1. Zn$_2$IrMn (Fm$\bar{3}$m): r²SCAN nearest neighbours (Ir–Zn) 2.61 Å, nearest neighbours (Mn–Zn) 2.61 Å
2. BaP$_{15}$ (P$\bar{1}$): r²SCAN+rVV10 electrons per atom (filled shells, Ba 5p) 6.0, band centre from the Fermi level (filled shells, Ba 5p) -14.50 eV, electrons per atom (filled shells, P 3p) 3.4, band centre from the Fermi level (filled shells, P 3p) -5.26 eV
3. AmLi$_3$As$_2$ (P$\bar{3}$m1): r²SCAN energy of formation -1.01 eV per atom
4. titanium(III) oxide (Ti$_2$O$_3$) (Immm): r²SCAN+U elastic constant (C44) 41.7 GPa, elastic constant (C55) 141 GPa, elastic constant (C66) 88.5 GPa